PBEsol at r2SCAN's lattice run on diamond cubic Si, complex formed by a monovacancy and the F interstitial, charge +1, Cs symmetry, local vibrational mode: the only one, mainly a stretch of Si-F (remark: the structure may be metastable in r2SCAN) finished: harmonic wavenumber (64-site cell, one k-point) = 652 cm-1
rev-vdW-DF2 run on α-cristobalite SiO2(101) with 4.9 NH2 per nm², band of the wag of NH2 bonded to Hf and Si (the higher in wavenumber of 2 such; one mode per cell) at the reacting site after the step N-H* + HfCl4 → N-HfCl3* + HCl, 1.6 nm² cell (remark: such values missed their lab check in r2SCAN+rVV10; one of several forms of this termination; the product may have lower forms) finished: harmonic wavenumber = 948 cm-1